Relaxed structures from a DFT study of interstitial H near the interface of Al2O3 on Si(001)

They can include metastable forms and reference structures, such as a clean host or a free molecule. Learned potentials proposed many of the starting structures, and made any amorphous part.

A periodic cell (Al54H5O93Si104, charge +1), relaxed in r2SCAN:
256
Lattice="10.8885 0 0 0 10.8885 0 0.0498 0.3116 31.9149" pbc="T T T"
O 1.462 4.254 0.033
O 4.041 7.101 0.108
Si 8.375 2.584 0.545
Si 0.245 5.301 0.519
Si 5.111 5.927 0.527
Si 6.01 10.435 0.488
Si 7.743 8.768 0.63
Si 10.7 0.442 0.676
Si 2.571 3.195 0.685
Si 3.048 8.263 0.708
Si 6.872 1.344 1.834
Si 1.389 6.969 1.798
Si 6.811 6.98 1.831
Si 1.438 1.556 1.946
Si 9.573 4.171 1.867
Si 9.497 9.7 1.877
Si 4.11 4.347 1.976
Si 4.318 9.685 1.994
Si 5.523 2.846 3.139
Si 2.848 0.163 3.222
Si 8.214 5.598 3.15
Si 0.041 8.321 3.162
Si 8.211 0.143 3.338
Si 0.016 2.862 3.311
Si 2.714 5.668 3.301
Si 5.549 8.274 3.364
Si 6.864 4.225 4.529
Si 9.566 6.965 4.549
Si 1.425 9.68 4.539
Si 4.166 1.544 4.584
Si 1.39 4.255 4.63
Si 9.574 1.507 4.669
Si 4.112 6.966 4.664
Si 6.886 9.651 4.695
Si 2.786 2.886 5.946
Si 5.502 5.568 5.935
Si 0.08 0.133 5.95
Si 5.491 0.161 5.978
Si 8.2 2.898 5.963
Si 0.03 5.623 5.959
Si 2.754 8.344 5.971
Si 8.256 8.297 5.996
Si 1.437 1.503 7.305
Si 6.856 1.525 7.333
Si 4.141 4.235 7.31
Si 9.567 4.253 7.32
Si 6.853 6.941 7.313
Si 1.405 6.973 7.331
Si 4.117 9.688 7.339
Si 9.618 9.675 7.328
Si 0.07 2.881 8.646
Si 2.758 0.143 8.704
Si 8.233 0.147 8.669
Si 5.478 2.876 8.678
Si 2.791 5.601 8.668
Si 8.227 5.619 8.683
Si 0.064 8.335 8.702
Si 5.489 8.308 8.679
Si 4.114 1.523 10.031
Si 9.633 1.481 10.026
Si 1.423 4.239 10.017
Si 6.816 4.282 10.014
Si 9.577 6.995 10.046
Si 6.884 9.659 10.03
Si 4.141 6.943 10.067
Si 1.397 9.679 10.095
Si 8.405 3.083 11.211
Si 5.49 0.14 11.332
Si 2.739 2.849 11.387
Si 0.095 5.656 11.35
Si 2.765 8.294 11.422
Si 8.213 8.313 11.442
Si 0.032 0.135 11.49
Si 5.53 5.615 11.46
H 7.663 2.244 12.367
Si 4.154 4.166 12.699
Si 9.618 4.362 12.731
Si 4.173 9.671 12.698
Si 1.406 1.517 12.814
Si 1.403 6.945 12.803
Si 6.902 6.966 12.864
Si 9.514 9.668 12.86
Si 6.604 1.25 13.063
Si 2.82 5.504 14.028
Si 10.839 2.923 14.066
Si 5.521 8.404 14.126
Si 2.84 10.984 14.078
Si 5.375 2.862 14.242
Si 8.263 5.57 14.236
Si 10.871 8.267 14.182
Si 8.152 10.95 14.368
Si 4.142 6.957 15.286
Si 1.429 4.176 15.384
Si 1.42 9.67 15.388
Si 9.475 1.655 15.534
Si 6.831 4.172 15.546
Si 4.052 1.446 15.616
Si 9.586 6.932 15.703
Si 6.73 9.633 15.789
Si 0.42 0.585 16.443
Si 2.116 2.267 16.613
Si 2.664 8.136 16.635
Si 5.676 5.868 16.662
Si 0.508 5.798 16.775
Si 5.567 0.416 17.145
Si 7.937 2.709 17.073
Si 7.958 8.055 17.074
O 1.56 7.014 17.161
O 6.853 6.842 17.321
O 6.944 1.369 17.53
H 4.877 5.289 17.759
O 3.596 8.72 17.803
H 0.069 0.28 17.855
O 0.421 5.03 18.212
O 2.185 2.349 18.266
O 8.518 8.722 18.423
O 8.284 3.346 18.487
O 5.167 0.369 18.77
Al 1.605 0.853 19.328
Al 1.035 3.629 19.281
O 1.495 10.031 19.271
Al 7.01 0.872 19.455
Al 3.748 8.258 19.465
O 8.771 0.601 19.619
O 2.482 4.666 19.617
O 5.451 7.623 19.582
O 0.322 2.046 19.689
O 5.401 4.712 19.824
Al 1.161 6.051 19.777
O 7.926 5.61 19.878
Al 6.262 6.157 20.037
O 2.255 7.475 19.998
Al 8.645 9.619 19.96
O 10.697 7.214 20.105
Al 7.642 3.775 20.175
O 6.578 2.301 20.329
O 6.903 10.142 20.327
Al 0.864 8.787 20.364
O 2.877 1.041 20.55
Al 4.417 11.077 20.466
Al 3.899 4.431 20.589
O 0.242 4.692 20.578
Al 9.821 1.588 20.652
Al 9.137 6.616 20.728
O 4.282 9.377 20.73
O 10.181 9.637 20.812
Al 6.031 8.684 21.003
O 8.099 8.101 21.107
O 9.072 3.122 21.182
O 4.132 3.035 21.639
O 6.101 6.649 21.78
O 5.241 0.726 21.94
O 3.413 5.508 22.01
O 10.627 0.93 22.056
Al 2.791 1.936 22.08
Al 5.85 2.502 22.085
O 6.93 4.065 22.061
O 1.391 9.22 22.118
Al 10.463 4.422 22.175
O 9.093 5.676 22.256
O 1.509 3.154 22.363
Al 10.649 10.034 22.53
Al 4.659 6.473 22.764
O 6.232 9.139 22.761
O 7.374 1.672 22.918
Al 8.218 8.447 22.91
Al 6.681 10.932 22.931
Al 8.331 3.121 22.991
Al 2.184 4.662 22.992
O 0.731 5.619 23.066
Al 7.235 5.575 23.117
O 10.009 8.308 23.19
O 3.991 7.966 23.282
O 8.37 10.223 23.257
O 2.169 0.926 23.358
Al 2.44 8.779 23.421
O 10.074 3.161 23.474
Al 0.413 1.786 23.554
O 5.301 2.731 23.974
O 5.498 5.567 23.986
Al 10.915 6.999 23.966
O 7.664 7.148 23.971
O 7.954 4.346 24.325
Al 4.993 9.185 24.293
O 10.754 10.832 24.258
O 3.003 4.121 24.431
O 5.758 10.832 24.524
O 1.476 7.854 24.588
Al 4.763 4.206 24.718
O 3.224 9.787 24.711
Al 9.139 10.492 24.852
Al 2.174 0.453 25.108
Al 5.093 1.427 25.105
O 1.047 2.057 25.33
O 10.258 6.162 25.368
Al 8.876 5.065 25.606
O 3.465 1.587 25.721
Al 7.406 7.681 25.662
O 5.717 8.289 25.659
O 8.558 9.053 25.708
Al 2.321 3.171 25.869
O 8.574 0.62 26.198
Al 2.003 8.437 26.219
O 1.453 10.221 26.441
O 4.498 4.35 26.494
O 1.856 4.924 26.545
O 7.724 6.098 26.456
O 5.892 2.03 26.573
O 9.88 4.229 26.823
O 3.476 7.443 26.769
Al 0.288 5.746 26.924
Al 3.394 5.709 27.071
Al 7.368 1.378 27.187
O 0.804 7.521 27.197
Al 5.19 8.114 27.428
Al 8.237 9.756 27.375
O 2.736 2.904 27.749
Al 4.733 2.869 27.683
O 7.26 8.292 27.689
Al 0.417 10.868 27.739
Al 9.683 2.982 28.002
O 9.949 9.727 27.967
O 7.973 2.653 28.189
Al 7.621 6.591 28.182
O 7.059 10.892 28.221
O 10.627 1.524 28.341
O 5.662 6.548 28.273
O 4.685 9.429 28.388
O 9.444 6.889 28.54
Al 10.649 8.134 28.498
O 0.526 5.227 28.691
O 4.436 1.357 28.776
Al 1.916 4.197 28.896
O 3.322 5.286 28.856
O 1.804 10.942 28.933
Al 2.708 1.544 28.952
O 5.606 3.779 28.963
Al 5.459 10.759 29.118
O 7.966 5.227 29.305
Al 5.008 5.403 29.42
Al 7.288 3.64 29.535
Al 9.819 5.411 29.622
O 9.915 3.516 29.694
O 1.656 2.69 29.912
O 0.572 8.575 29.905
Al 10.859 2.074 30.178
Al 1.41 9.943 30.373
O 5.711 10.926 30.839
O 0.397 0.427 31.032
O 5.535 5.555 31.038
O 7.536 3.163 31.16
O 10.294 6.022 31.172
H 8.215 8.701 31.163
H 3.447 2.885 31.528
O 2.634 9.633 31.503
O 9.791 1.988 31.889

A periodic cell (Al54H5O93Si104, net moment 1 μB), relaxed in r2SCAN:
256
Lattice="10.8885 0 0 0 10.8885 0 0.0498 0.3116 31.9149" pbc="T T T"
O 1.461 4.257 0.018
O 4.046 7.104 0.092
Si 8.377 2.587 0.541
Si 0.246 5.305 0.514
Si 5.116 5.931 0.521
Si 6.013 10.439 0.485
Si 7.746 8.773 0.623
Si 10.705 0.446 0.669
Si 2.573 3.201 0.676
Si 3.053 8.264 0.7
Si 6.876 1.345 1.832
Si 1.393 6.972 1.792
Si 6.816 6.983 1.823
Si 1.443 1.56 1.939
Si 9.575 4.173 1.863
Si 9.507 9.706 1.863
Si 4.114 4.351 1.967
Si 4.321 9.687 1.989
Si 5.526 2.853 3.136
Si 8.215 5.601 3.147
Si 2.852 0.168 3.218
Si 0.047 8.33 3.154
Si 8.225 0.146 3.33
Si 0.021 2.865 3.307
Si 2.72 5.67 3.295
Si 5.555 8.276 3.359
Si 6.866 4.229 4.531
Si 9.569 6.977 4.537
Si 1.43 9.686 4.536
Si 4.168 1.552 4.58
Si 1.396 4.259 4.625
Si 9.579 1.512 4.669
Si 4.118 6.967 4.661
Si 6.903 9.65 4.682
Si 5.52 0.173 5.949
Si 0.035 5.641 5.936
Si 5.501 5.568 5.941
Si 0.083 0.136 5.95
Si 2.781 2.885 5.95
Si 8.208 2.907 5.963
Si 8.255 8.289 6
Si 2.765 8.352 5.965
Si 1.425 1.51 7.316
Si 6.864 1.53 7.332
Si 4.141 4.232 7.317
Si 9.572 4.289 7.301
Si 6.855 6.928 7.33
Si 1.409 6.979 7.32
Si 4.158 9.699 7.301
Si 9.617 9.675 7.325
Si 0.045 2.907 8.635
Si 8.24 0.147 8.671
Si 2.803 0.15 8.66
Si 5.492 2.883 8.687
Si 2.781 5.603 8.667
Si 8.216 5.597 8.708
Si 0.057 8.324 8.695
Si 5.493 8.315 8.674
Si 4.133 1.513 10.029
Si 9.568 1.569 10.005
Si 1.406 4.243 10.019
Si 1.47 9.659 10.01
Si 6.87 9.677 10.036
Si 6.859 4.222 10.065
Si 4.14 6.944 10.058
Si 9.574 6.985 10.056
Si 0.311 0.401 11.159
Si 5.514 0.168 11.366
Si 8.174 2.835 11.445
Si 2.772 2.878 11.371
Si 0.035 5.602 11.37
Si 5.534 5.604 11.427
Si 2.753 8.28 11.423
Si 8.165 8.28 11.433
H 10.221 10.454 12.253
Si 4.169 4.189 12.692
Si 9.53 4.275 12.713
Si 4.171 9.673 12.675
Si 6.818 1.458 12.848
Si 1.456 1.571 12.809
Si 1.358 6.922 12.787
Si 6.873 6.936 12.864
Si 9.281 9.468 13.103
Si 2.799 5.499 14.01
Si 10.819 2.912 14.062
Si 5.496 8.397 14.115
Si 2.833 10.971 14.059
Si 5.425 2.844 14.164
Si 8.249 5.539 14.239
Si 10.854 8.197 14.244
Si 8.047 11.008 14.375
Si 4.117 6.948 15.273
Si 1.419 4.166 15.371
Si 1.407 9.66 15.377
Si 9.472 1.629 15.541
Si 6.797 4.165 15.545
Si 4.076 1.453 15.562
Si 9.558 6.878 15.74
Si 6.684 9.643 15.783
Si 0.435 0.585 16.438
Si 2.139 2.262 16.587
Si 2.643 8.117 16.629
Si 5.648 5.866 16.658
Si 0.495 5.771 16.783
Si 5.541 0.408 17.133
Si 7.918 2.703 17.06
Si 7.928 8.059 17.066
O 1.54 6.998 17.178
O 6.811 6.854 17.332
O 6.929 1.356 17.534
H 4.837 5.313 17.76
O 3.573 8.703 17.801
H 0.122 0.286 17.864
O 0.427 5.004 18.227
O 2.196 2.333 18.251
O 8.487 8.72 18.424
O 8.249 3.337 18.484
O 5.148 0.376 18.77
Al 1.604 0.836 19.302
Al 1.071 3.608 19.266
O 1.507 10.011 19.286
Al 7 0.876 19.43
Al 3.724 8.264 19.463
O 8.764 0.601 19.616
O 2.514 4.658 19.591
O 5.427 7.622 19.595
O 0.331 2.039 19.683
O 5.439 4.69 19.83
Al 1.167 6.033 19.762
O 7.924 5.616 19.866
Al 8.633 9.627 19.949
Al 6.262 6.164 20.018
O 2.248 7.46 20.013
O 10.693 7.192 20.1
Al 7.604 3.778 20.157
O 6.568 2.286 20.337
O 6.89 10.153 20.332
Al 0.856 8.768 20.362
O 2.872 1.037 20.537
Al 4.414 11.08 20.451
Al 9.817 1.599 20.634
Al 3.918 4.42 20.575
O 0.3 4.663 20.598
Al 9.121 6.631 20.712
O 4.269 9.382 20.729
O 10.171 9.621 20.805
Al 6.014 8.694 20.994
O 8.082 8.106 21.102
O 9.059 3.133 21.166
O 4.133 3.029 21.633
O 6.101 6.631 21.776
O 5.215 0.723 21.95
O 10.611 0.928 22.045
O 3.411 5.491 22
Al 2.812 1.904 22.079
Al 5.845 2.493 22.082
O 6.923 4.057 22.063
O 1.379 9.208 22.115
Al 10.438 4.433 22.157
O 9.086 5.688 22.24
O 1.525 3.108 22.394
Al 10.644 10.033 22.518
Al 4.652 6.465 22.751
O 6.217 9.133 22.757
O 7.364 1.665 22.919
Al 8.21 8.444 22.902
Al 6.667 10.926 22.924
Al 8.323 3.116 22.977
Al 2.177 4.643 22.977
O 0.723 5.603 23.066
Al 7.224 5.574 23.105
O 9.999 8.303 23.184
O 2.178 0.883 23.347
O 3.983 7.959 23.272
O 8.355 10.217 23.256
Al 2.431 8.771 23.414
Al 0.425 1.801 23.519
O 10.067 3.164 23.452
O 5.292 2.728 23.974
O 5.49 5.569 23.983
Al 10.909 6.992 23.953
O 7.657 7.145 23.965
O 10.751 10.822 24.246
O 7.952 4.346 24.315
Al 4.984 9.173 24.289
O 2.999 4.127 24.427
O 5.741 10.824 24.52
O 1.468 7.843 24.578
Al 4.757 4.206 24.712
O 3.209 9.755 24.735
Al 9.137 10.488 24.842
Al 2.155 0.446 25.1
Al 5.081 1.422 25.1
O 1.043 2.058 25.303
O 10.25 6.164 25.362
Al 8.872 5.063 25.597
O 3.452 1.578 25.713
Al 7.404 7.678 25.654
O 5.714 8.284 25.654
O 8.555 9.05 25.703
Al 2.315 3.168 25.856
O 8.567 0.617 26.189
Al 2.009 8.444 26.199
O 1.437 10.224 26.436
O 4.497 4.349 26.488
O 1.851 4.923 26.539
O 7.721 6.096 26.45
O 5.884 2.025 26.567
O 9.878 4.227 26.812
O 3.475 7.441 26.762
Al 0.286 5.751 26.914
Al 3.39 5.707 27.063
Al 7.363 1.378 27.179
O 0.807 7.526 27.183
Al 5.187 8.112 27.422
Al 8.232 9.756 27.368
O 2.733 2.904 27.738
Al 4.729 2.87 27.678
O 7.257 8.292 27.685
Al 0.41 10.866 27.74
Al 9.679 2.983 27.995
O 9.941 9.726 27.962
O 7.968 2.655 28.178
Al 7.62 6.592 28.175
O 7.056 10.893 28.215
O 10.62 1.524 28.335
O 5.66 6.547 28.266
O 4.684 9.432 28.378
O 9.444 6.889 28.525
Al 10.65 8.135 28.484
O 0.524 5.232 28.681
O 4.432 1.359 28.771
O 3.32 5.285 28.847
Al 2.703 1.546 28.945
Al 1.911 4.199 28.888
O 1.803 10.943 28.924
O 5.605 3.78 28.956
Al 5.456 10.76 29.116
O 7.966 5.229 29.297
Al 5.006 5.404 29.415
Al 7.287 3.643 29.53
Al 9.819 5.414 29.615
O 9.914 3.521 29.682
O 1.65 2.693 29.899
O 0.575 8.58 29.887
Al 10.853 2.078 30.178
Al 1.411 9.945 30.368
O 5.711 10.929 30.833
O 0.4 0.431 31.021
O 5.539 5.558 31.029
O 7.541 3.163 31.15
O 10.298 6.027 31.162
H 8.212 8.711 31.151
H 3.444 2.895 31.512
O 2.64 9.63 31.488
O 9.795 1.992 31.874

A periodic cell (Al54H5O93Si104, charge +1), relaxed in HSE06:
256
Lattice="10.8885 0 0 0 10.8885 0 0.0498 0.3116 31.9149" pbc="T T T"
O 1.443 4.239 0.073
O 4.028 7.093 0.128
Si 0.232 5.292 0.534
Si 5.104 5.925 0.532
Si 6.006 10.427 0.499
Si 8.374 2.581 0.55
Si 10.697 0.454 0.68
Si 2.557 3.187 0.712
Si 3.033 8.251 0.723
Si 7.738 8.768 0.656
Si 6.871 1.337 1.84
Si 1.38 6.957 1.815
Si 6.802 6.978 1.844
Si 9.562 4.167 1.881
Si 9.497 9.706 1.887
Si 1.428 1.554 1.973
Si 4.111 4.341 1.983
Si 4.31 9.679 1.998
Si 5.523 2.84 3.148
Si 2.847 0.159 3.233
Si 8.206 5.596 3.161
Si 0.038 8.32 3.172
Si 8.211 0.142 3.348
Si 0.009 2.864 3.326
Si 2.715 5.661 3.31
Si 5.544 8.274 3.37
Si 6.864 4.218 4.538
Si 1.426 9.676 4.545
Si 4.165 1.541 4.593
Si 1.392 4.251 4.641
Si 9.563 6.962 4.556
Si 9.571 1.507 4.679
Si 4.113 6.962 4.669
Si 6.887 9.646 4.701
Si 0.084 0.134 5.95
Si 5.504 5.565 5.937
Si 5.498 0.163 5.981
Si 2.784 2.88 5.959
Si 8.202 2.896 5.972
Si 0.031 5.62 5.962
Si 2.759 8.343 5.972
Si 8.255 8.287 6.004
Si 1.428 1.502 7.318
Si 6.863 1.522 7.341
Si 4.152 4.23 7.312
Si 9.573 4.25 7.326
Si 6.859 6.923 7.324
Si 1.412 6.97 7.327
Si 4.125 9.687 7.334
Si 9.623 9.676 7.321
Si 2.769 0.146 8.696
Si 8.251 0.145 8.669
Si 0.05 2.866 8.665
Si 5.501 2.889 8.685
Si 2.801 5.599 8.659
Si 8.224 5.591 8.698
Si 0.074 8.338 8.685
Si 5.499 8.308 8.67
Si 4.147 1.51 10.015
Si 1.427 4.235 9.998
Si 9.581 7 10.014
Si 6.887 9.666 10.018
Si 9.589 1.507 10.059
Si 6.872 4.229 10.059
Si 4.157 6.941 10.052
Si 1.414 9.674 10.077
Si 5.549 0.177 11.344
Si 0.088 5.652 11.311
Si 0.027 0.128 11.445
Si 8.204 2.848 11.424
Si 2.78 2.864 11.353
Si 5.557 5.61 11.427
Si 2.788 8.299 11.403
Si 8.223 8.312 11.417
Si 9.566 4.342 12.631
Si 1.47 1.462 12.747
Si 4.189 4.176 12.685
Si 4.223 9.677 12.655
Si 6.842 1.487 12.826
Si 1.408 6.941 12.763
Si 6.928 6.953 12.844
Si 9.533 9.664 12.832
Si 0.212 3.114 13.847
Si 2.867 5.544 13.986
Si 2.904 10.978 14.048
Si 10.894 8.269 14.144
Si 5.548 8.404 14.095
Si 5.465 2.856 14.164
Si 8.315 5.567 14.215
Si 8.105 10.968 14.244
H 9.763 2.618 14.677
Si 4.179 6.968 15.274
Si 1.47 9.661 15.324
Si 1.508 4.244 15.392
Si 6.867 4.182 15.512
Si 4.107 1.471 15.558
Si 9.375 1.452 15.678
Si 9.607 6.959 15.672
Si 6.74 9.665 15.736
Si 0.52 0.609 16.356
Si 2.173 2.308 16.566
Si 5.728 5.882 16.64
Si 2.69 8.143 16.614
Si 0.512 5.838 16.762
Si 7.98 8.101 17.03
Si 5.557 0.418 17.127
Si 7.893 2.716 17.094
O 1.569 7.042 17.13
O 6.881 6.89 17.271
O 6.911 1.384 17.54
H 0.164 0.317 17.772
H 4.963 5.298 17.756
O 3.592 8.727 17.799
O 2.166 2.357 18.219
O 0.437 5.052 18.189
O 8.527 8.764 18.382
O 8.259 3.356 18.491
O 5.154 0.359 18.748
Al 1.596 0.862 19.304
Al 1.024 3.639 19.262
O 1.457 10.046 19.264
Al 6.996 0.872 19.454
Al 3.734 8.255 19.457
O 8.758 0.604 19.608
O 2.464 4.663 19.628
O 5.432 7.609 19.595
O 0.314 2.052 19.661
O 5.373 4.713 19.829
Al 1.144 6.053 19.777
O 7.903 5.605 19.879
Al 8.633 9.619 19.941
O 2.233 7.481 19.982
Al 6.242 6.147 20.059
O 10.68 7.211 20.101
Al 7.626 3.773 20.185
O 6.561 2.301 20.323
O 6.894 10.139 20.308
Al 0.844 8.792 20.355
Al 4.409 11.082 20.444
O 2.872 1.054 20.52
Al 9.817 1.588 20.635
Al 3.88 4.428 20.601
O 0.215 4.689 20.555
Al 9.12 6.611 20.723
O 4.272 9.384 20.707
O 10.158 9.63 20.807
Al 6.017 8.692 20.988
O 8.08 8.097 21.089
O 9.059 3.114 21.172
O 4.118 3.029 21.643
O 6.095 6.635 21.793
O 5.232 0.722 21.92
O 10.622 0.925 22.034
O 3.403 5.504 22.02
Al 2.773 1.931 22.064
Al 5.838 2.495 22.081
O 6.922 4.057 22.056
O 1.37 9.211 22.11
Al 10.453 4.416 22.161
O 9.084 5.67 22.246
O 1.501 3.155 22.35
Al 10.63 10.031 22.52
O 6.215 9.138 22.744
Al 4.652 6.468 22.771
O 7.359 1.668 22.909
Al 8.203 8.441 22.896
Al 6.665 10.928 22.919
Al 8.322 3.116 22.979
Al 2.172 4.654 22.993
O 0.719 5.614 23.05
Al 7.226 5.57 23.114
O 9.993 8.303 23.184
O 8.35 10.216 23.243
O 2.149 0.918 23.336
O 3.978 7.964 23.271
Al 2.424 8.773 23.41
Al 0.4 1.773 23.541
O 10.065 3.149 23.452
O 5.294 2.728 23.971
O 5.489 5.557 23.987
Al 10.903 6.994 23.955
O 7.651 7.145 23.962
O 10.725 10.838 24.24
O 7.957 4.344 24.313
Al 4.977 9.182 24.282
O 2.988 4.126 24.436
O 5.737 10.828 24.504
O 1.464 7.848 24.577
Al 4.751 4.197 24.714
O 3.207 9.781 24.693
Al 9.117 10.484 24.838
Al 2.162 0.448 25.092
Al 5.088 1.423 25.098
O 1.046 2.047 25.312
O 10.264 6.144 25.358
Al 8.875 5.061 25.597
O 5.703 8.29 25.648
O 3.457 1.576 25.692
Al 7.393 7.68 25.655
O 8.546 9.046 25.69
Al 2.328 3.148 25.862
O 8.54 0.598 26.189
Al 1.991 8.429 26.209
O 7.728 6.098 26.443
O 1.448 10.216 26.433
O 4.498 4.342 26.486
O 5.88 2.016 26.572
O 1.855 4.895 26.583
O 9.871 4.221 26.815
O 3.466 7.436 26.759
Al 0.28 5.737 26.923
Al 3.403 5.702 27.069
Al 7.356 1.367 27.194
O 0.794 7.512 27.185
Al 5.19 8.111 27.422
Al 8.228 9.756 27.354
O 2.758 2.882 27.729
Al 4.737 2.865 27.69
O 7.255 8.284 27.663
Al 0.418 10.86 27.744
O 9.941 9.725 27.937
Al 9.676 2.98 28.002
O 7.968 2.645 28.185
Al 7.622 6.586 28.168
O 7.057 10.881 28.225
O 10.624 1.521 28.334
O 5.661 6.543 28.26
O 4.695 9.422 28.389
O 9.437 6.89 28.539
Al 10.637 8.137 28.479
O 0.514 5.226 28.684
O 4.441 1.353 28.788
Al 1.913 4.197 28.832
O 3.328 5.275 28.843
O 1.804 10.949 28.935
Al 2.713 1.546 28.953
O 5.613 3.779 28.962
Al 5.461 10.749 29.131
O 7.969 5.224 29.292
Al 5.011 5.401 29.417
Al 7.296 3.639 29.538
Al 9.819 5.411 29.623
O 9.909 3.512 29.687
O 1.656 2.708 29.877
O 0.557 8.609 29.872
Al 10.868 2.081 30.171
Al 1.405 9.952 30.377
O 5.714 10.91 30.849
O 0.408 0.448 31.039
O 5.524 5.57 31.035
O 7.542 3.172 31.164
O 10.3 6.008 31.174
H 8.215 8.7 31.193
H 3.406 2.865 31.545
O 2.605 9.609 31.516
O 9.792 1.995 31.892
